With PBEsol, we obtain for Co8Si2VGe (#6) a density of states within about 0.4 eV of the Fermi energy of 0.950 states/eV per atom, a degree of spin polarisation around E_F of -10.23 %, a highest spin magnetic moment among all atomic sites of 0.434 μ_B and an energy relative to the composition-weighted average of Co4SiGe and Co4SiV in their Pmc21 forms of -5.927 meV/atom.
With PBE, we obtain for Ti4NbRuC3N3 (#6) a density of states within about 0.4 eV of the Fermi energy of 0.325 states/eV per atom and an energy relative to the composition-weighted average of Ti4Nb2C3N3 and Ti4Ru2C3N3 in their Pm forms of -23.24 meV/atom.
With PBEsol, we obtain for a neutral Mo vacancy (VMo) in TiMoRh3Co3 (#99) (supercell size: 32 atoms) a density of states within about 0.4 eV of the Fermi energy of 1.105 states/eV per atom and a degree of spin polarisation around E_F of -4.57 %.
With LDA, we obtain for NiAs (Cm) a density of states within about 0.4 eV of the Fermi energy of 0.549 states/eV per atom.
With r2SCAN, we obtain for CoNiCu2 (#8) a density of states within about 0.4 eV of the Fermi energy of 0.738 states/eV per atom, a degree of spin polarisation around E_F of -57.76 % and a highest spin magnetic moment among all atomic sites of 2.039 μ_B.
Calculations on VMn (Pm-3m) with PBE yield a density of states within about 0.4 eV of the Fermi energy of 0.524 states/eV per atom.
Calculations on a neutral In vacancy (VIn) in Ta6InSn (#200) (supercell size: 32 atoms) with PBE yield a density of states within about 0.4 eV of the Fermi energy of 1.142 states/eV per atom.
Calculations on Fe substituting for Mo (site 2 of 3) in TiMo3C2Si2 (P3m1) (16.7% Fe) with r2SCAN yield a density of states within about 0.4 eV of the Fermi energy of 0.476 states/eV per atom.